## amorphous Ga2O3, Ga atom (bonded to 5 O; 3.61 Å from the defect) at an O vacancy with one H 3.0 Å away (charge -1; as H on metal; the missing O was bonded to 3 Ga; the metals nearest to the vacant site are Ga at 1.0 Å, Ga at 1.8 Å, Ga at 2.5 Å, Ga at 3.0 Å and Ga at 3.2 Å)
r²SCAN results
remark: such values missed their lab check; a learned potential made the glass; metals trap two of the electrons; includes a lasting rearrangement of the glass
⁷¹Ga quadrupolar coupling constant C_Q: -18.8 MHz
η (EFG): 0.54

## amorphous In-Ga-Zn-O (In:Ga:Zn = 5:1:6), O atom (bonded to 3 In at 2.06 to 2.12 Å), pristine, quenched model 7
r²SCAN results
remark: such values missed their lab check; a learned potential made the glass
oxygen-17 quadrupolar coupling C_Q: 5.05 MHz
η (EFG): 0.29

## HCOOH* → COOH* + H* on Ru(0001) at an hfac precoverage of 1.3 nm⁻², 1.59 nm² cell, hfac: hexafluoroacetylacetonate
r²SCAN+rVV10//rev-vdW-DF2 results
remark: the same calculation in rev-vdW-DF2 missed its lab check on clean surfaces' barriers
transition-state energy relative to the separately adsorbed products: 0.85 eV

## hydroxylated cubic bixbyite In2O3(111) with 3.4 bridging OH groups per nm², reaction OH* + H2O2 → OOH* + H2O (surface group's replacement), 1.78 nm² surface cell
transition-state theory on RPBE//r²SCAN+rVV10 results
remark: not checked against measurements; a higher saddle may lie on the way; the barrier may be largely the molecule's release from another site; the products lie above the transition state; the saddle may be that of another motion; this method's largest rise lies between other states
lg(k/s⁻¹), adsorbed state → TS, at 100 °C: 8.7
lg(k/s⁻¹), adsorbed state → TS, at 200 °C: 9.7
lg(k/s⁻¹), adsorbed state → TS, at 300 °C: 10.3
lg(k/s⁻¹), adsorbed state → TS, at 400 °C: 10.8

## gas-phase dissociative ionization e⁻ + ZrH(iPr)3 → ZrH(iPr)2 + iPr⁺ + 2 e⁻
B2GP-PLYP-D3(BJ)//ωB97X-D3(BJ) results
remark: not checked against measurements
0 K thermochemical limit for the reaction: 10.15 eV

## amorphous In-Ga-Zn-O (In:Ga:Zn = 2:1:2), In atom (bonded to 4 O; 2.99 Å from the defect) at interstitial H (charge -1; as H on metal; nearest metals Zn at 1.6 Å, Ga at 2.9 Å, In at 3.0 Å, Zn at 3.0 Å and In at 3.5 Å)
LAK on r²SCAN geometries results
remark: such values missed their lab check, which had only other elements; a learned potential made the glass; usually not the lowest form at this charge
¹¹⁵In quadrupole coupling C_Q (eQV_zz/h): -307 MHz

## Ga1 In1 O4 Zn1 [R3m], Pb_Ga, ordered host, 1×10²⁰ defects per cm³ in charge state +1, excluding free-carrier scattering
HSE06 (partly with r²SCAN force constants) + T-matrix and Boltzmann transport results
remark: the same calculation in r2SCAN missed its lab check on dopants that give free carriers; the defect's scattering is probably a little low; the real, disordered material conducts heat much less well
300 K lattice thermal conductivity k⊥c: 20.8 W/mK
phonon thermal conductivity parallel to the c-axis at room temperature: 14.9 W/mK

## wurtzite ZnO [P63mc], Ce on Zn's site, charge +2, no free-carrier scattering, 1e20 defects/cm³
PBEsol (partly with r²SCAN force constants) + T-matrix and Boltzmann transport results
remark: the same calculation in r2SCAN missed its lab check on dopants that give free carriers; the defect's scattering is probably a little low
⟨τph-def⁻¹⟩ at 1.5 THz (IFC perturbation only): 52 ns⁻¹
⟨τph-def⁻¹⟩ at 2 THz (IFC perturbation only): 86 ns⁻¹
⟨τph-def⁻¹⟩ at 3 THz (IFC perturbation only): 71 ns⁻¹
⟨τph-def⁻¹⟩ at 4 THz (IFC perturbation only): 47 ns⁻¹

## a-HfO2 carrying 6.7 OH nm⁻², 1.7 nm⁻² of which were then replaced by F, recoil ejection of HfF from the surface, one trajectory at 0 K in a 1.19 nm² cell, HfF recoiling as a unit along the outward normal with 17.91 eV, with 5 Hf-O bonds to the surface and Hf 3.22 Å under the highest atom, departing fragment: kicked atoms with clinging ligands, less any broken away
r²SCAN molecular dynamics results
remark: may be off, as the trajectory didn't conserve energy well; a learned potential made the glass
surface-normal kinetic energy of the escaping fragment at 133.3 fs: 2.53 eV
surface-normal kinetic energy of the escaping fragment at 164.43 fs: 2.28 eV
surface-normal kinetic energy of the escaping fragment at 198.84 fs: 1.92 eV
surface-normal kinetic energy of the escaping fragment at 236.04 fs: 1.66 eV
surface-normal kinetic energy of the escaping fragment at 272.04 fs: 2.17 eV
surface-normal kinetic energy of the escaping fragment at 305.04 fs: 2.49 eV

## diamond cubic Si [Fd-3m], N on Si's site next to Sn on Si's site, net spin 1 μB at charge 0 and 0 μB at charge -1
HISS + one-dimensional multiphonon theory with HSE06 coupling results
remark: from an extrapolated curve; other routes probably dominate; such values missed their lab check badly, and real capture can be far faster
hole trapping cross-section at room temperature, direct multiphonon mechanism, trap charge -1 before capture: 1.1e-22 cm²

## Al1 N1, Au_Al, charge +2, spin 1, about C3v symmetry, nucleus: N with 4 Al at 1.87 to 1.90 Å, 2.91 Å from the atom with the most spin, mean of 6 alike
DD-PBE0 on HSE06 geometries results
¹⁴N Fermi contact hyperfine constant: 1.22 MHz
nitrogen-14 anisotropic hyperfine parameter (A∥ − a)/2: 1.09 MHz
¹⁴N NQCC: 0.10 MHz
Voronoi spin population of the atom: 0.037 electrons

## layered hexagonal (held flat) Al0.67Sc0.33N with Ca on 8.33% of the cation sites and Si on 8.33% of the cation sites, stress-free, one quasi-random Al24Sc16Si4Ca4N48 cell
PBEsol results
remark: not checked against measurements
ΔE relative to wurtzite: 75.9 meV per formula unit

## monoclinic ZrO2 [P21/c], Y_Zr-N_O, charge -1, spin 1/2, on the O site with 4 Zr at a mean 2.21 Å, about C1 symmetry, nucleus: N with 3 Zr at 2.17 to 2.25 Å and 1 Y at 2.46 Å, part of the defect and with the most spin
PBEsol on HSE06 geometries results
remark: this charge is never the stable one
¹⁴N Fermi contact hyperfine constant: 13.7 MHz
nitrogen-14 anisotropic hyperfine parameter (A∥ − a)/2: 31.3 MHz
¹⁴N NQCC: 5.32 MHz
Voronoi spin population of the atom: 0.716 electrons

## C1 Zr1 [Fm-3m], vacancy-assisted Zn migration, on the C sublattice, in a pair with one C vacancy
PBEsol on r²SCAN geometries results
remark: the same calculation in r2SCAN missed its lab check
Ea for diffusion at constant cv: 3.10 eV

## amorphous In-Ga-Zn-O (In:Ga:Zn = 4:1:1), O atom (bonded to 3 In and 1 Zn; 3.15 Å from the defect) at interstitial H (charge -1; as a hydroxyl; nearest metals Zn at 2.3 Å, In at 2.6 Å, In at 2.6 Å, Zn at 2.9 Å and In at 3.0 Å)
HSE06 on r²SCAN geometries results
remark: such values missed their lab check; a learned potential made the glass; it may ionize in a larger cell; metals trap two of the electrons, and in HSE06 such forms are almost never as stable as charge +1
oxygen-17 quadrupolar coupling C_Q: -2.17 MHz

## amorphous ternary oxide containing indium and zinc in a mole ratio of 1 to 1, O atom (bonded to 2 In and 2 Zn at 1.95 to 2.35 Å), pristine, quenched model 6
r²SCAN results
remark: such values missed their lab check; a learned potential made the glass
oxygen-17 quadrupolar coupling C_Q: -1.64 MHz
η (EFG): 0.65